{"compound": "monoclinic ordered HfS1.75Se0.25", "space_group": "#8", "system": "atomically thin sheet, 2-layer-thick film", "method": "rVV10", "ionisation energy [eV]": 6.27}
{"compound": "Na2ZrCl6", "space_group": "R-3", "system": "sheet, 2 layers", "method": "LDA", "ionisation energy [eV]": 8.27}
{"compound": "tetragonal lithium magnesium titanium oxide Li2MgTiO4", "space_group": "#119", "system": "(100) surface, 6.0 Å thick", "method": "r2SCAN+D3(BJ)-ATM", "ionisation energy [eV]": 5.78}
{"compound": "monoclinic RuPS", "space_group": "#14", "system": "(100) surface, 10.7 Å thick", "method": "LDA", "ionisation energy [eV]": 5.38}
{"compound": "monoclinic ordered Cd0.8Hg0.2S0.8Se0.2", "space_group": "#8", "system": "(010) surface, 6.2 Å thick", "method": "HISS", "ionisation energy [eV]": 6.61}
{"compound": "monoclinic AcHO2", "space_group": "#4", "system": "(100) surface, 17.0 Å thick", "method": "optB86b-vdW", "ionisation energy [eV]": 4.62}
{"compound": "C3NH5Br", "space_group": "P-1", "system": "sheet, 1 layer", "method": "HLE17", "ionisation energy [eV]": 8.21}
{"compound": "trigonal RbGeSbBr6", "space_group": "#149", "system": "(11-20) surface, 10.8 Å thick", "method": "sX-LDA", "ionisation energy [eV]": 6.92}
{"compound": "orthorhombic potassium sodium palladium selenide KNaPdSe2", "space_group": "#36", "system": "(110) surface, 3.6 Å thick", "method": "PBEsol", "ionisation energy [eV]": 3.50}
{"compound": "cubic CsLiSeO4", "space_group": "#216", "system": "(110) surface, 11.5 Å thick", "method": "r²SCAN", "ionisation energy [eV]": 6.63}
{"compound": "monoclinic cesium lead zinc sulfide Cs2PbZn2S4", "space_group": "#12", "system": "(010) surface, 8.1 Å thick", "method": "HSE03+SOC", "ionisation energy [eV]": 4.53}
{"compound": "SnGeSSe", "space_group": "Pmmn", "system": "(100) surface, 8.0 Å film", "method": "LDA", "ionisation energy [eV]": 4.74}
{"compound": "monoclinic ordered In0.5Ga0.5As0.75Sb0.25", "space_group": "#8", "system": "(010) surface, 10.6 Å thick", "method": "HSEsol", "ionisation energy [eV]": 5.22}
{"compound": "triclinic Sn3Se2S4", "space_group": "#2", "system": "atomically thin sheet, 1L nanosheet", "method": "HSE06@PBE", "ionisation energy [eV]": 6.99}
{"compound": "Sb2Te5", "system": "neutral Sb-on-Te antisite (4-fold site) in a sheet, 35-atom cell", "method": "HSE06", "ionisation energy [eV]": 5.40}
{"compound": "CuTeSeCl", "space_group": "P21/c", "system": "sheet, 1 layer", "method": "MS1", "ionisation energy [eV]": 5.22}
{"compound": "trigonal ordered In0.5Al1.5NAs", "space_group": "#156", "system": "(11-20) surface, 9.1 Å thick", "method": "HSE06", "ionisation energy [eV]": 5.13}
{"compound": "monoclinic ordered MgGe0.5Si0.5O3", "space_group": "#14", "system": "(010) surface, 5.0 Å thick", "method": "HISS", "ionisation energy [eV]": 7.85}
{"compound": "hexagonal hafnium telluride HfTe", "space_group": "#187", "system": "(11-20) surface, 7.4 Å thick", "method": "HSEsol", "ionisation energy [eV]": 3.70}
{"compound": "monoclinic cadmium mercury zinc selenide CdHgZnSe3", "space_group": "#8", "system": "(010) surface, 10.5 Å thick", "method": "HSE06", "ionisation energy [eV]": 6.07}
{"compound": "monoclinic lanthanum zinc titanium oxide La2ZnTiO6", "space_group": "#14", "system": "(010) surface, 8.4 Å thick", "method": "r2SCAN+rVV10", "ionisation energy [eV]": 6.08}
{"compound": "InAl4As3Sb2", "space_group": "Cm", "system": "(010) surface, 4.2 Å film", "method": "MS-B86bl", "ionisation energy [eV]": 5.35}
{"compound": "Cd3Se2Te", "space_group": "Fdd2", "system": "(010) surface, 6.6 Å film", "method": "PBEsol", "ionisation energy [eV]": 5.53}
{"compound": "orthorhombic ordered Cd0.2Zn0.8S", "space_group": "#44", "system": "(100) surface, 3.8 Å thick", "method": "r2SCAN+D3(BJ)", "ionisation energy [eV]": 6.31}
{"compound": "tetragonal magnesium silver aluminum selenide Mg2AgAlSe4", "space_group": "#121", "system": "(100) surface, 14.9 Å thick", "method": "PBEsol", "ionisation energy [eV]": 5.94}
{"compound": "rhombohedral Tl3AsSe3", "space_group": "#160", "system": "(11-20) surface, 9.8 Å thick", "method": "r²SCAN", "ionisation energy [eV]": 4.83}
{"compound": "tetragonal Al2CS", "space_group": "#122", "system": "(110) surface, 8.9 Å thick", "method": "PBEsol", "ionisation energy [eV]": 5.12}
{"compound": "MgRuO4", "system": "(001) film, about 10 Å thick (on the ordered crystal's own axes)", "method": "HSE06", "ionisation energy [eV]": 6.72}
{"compound": "rhombohedral tantalum tungsten oxide Ta2W2O11", "space_group": "#166", "system": "atomically thin sheet, 2-layer-thick film", "method": "rVV10", "ionisation energy [eV]": 8.98}
{"compound": "trigonal magnesium gallium sulfide Mg2Ga2S5", "space_group": "#164", "system": "atomically thin sheet, 2-layer-thick film", "method": "r2SCAN+rVV10", "ionisation energy [eV]": 5.74}
{"compound": "BaSn2Te3", "space_group": "C2/c", "system": "(010) surface, 9.9 Å film", "method": "PBEsol", "ionisation energy [eV]": 4.14}
{"compound": "rhombohedral HgAsP", "space_group": "#160", "system": "(11-20) surface, 7.0 Å thick", "method": "optB88-vdW", "ionisation energy [eV]": 4.91}